{"formula": "excess Sr atom in non-crystalline Si2N2O", "case": "q = +1 e, Fermi level in mid-gap, arithmetic mean over the global-minimum sites of the cells", "xc": "r²SCAN+rVV10 on r²SCAN geometries", "remark": "not checked against measurements; a learned potential made the glass; charge or spin leaves the guest in some cells; the guest binds to a flaw of the glass in some cells", "insertion energy relative to bulk Sr [eV]": -2.02, "solution energy (atomic Sr reference) [eV]": -4.00}
{"formula": "the aqueous cleavage of the Al-O bond of AlF2(H2O)-OAl(OH)2(H2O) (a cluster model of Al2O3) by HF2⁻", "case": "3 further explicit waters, etchant at 1 mol/L, a path on which the metal first binds the new group", "xc": "ωB97M-V/SMD//B3LYP-D4", "remark": "this method missed its lab check; includes the metal's uptake of water; the metal may hold too few waters; forms with a further bridge, which can be much lower, were left out", "G_rel of the product complex (25 °C, reference: infinitely separated reactants) [kJ mol⁻¹]": -60.5}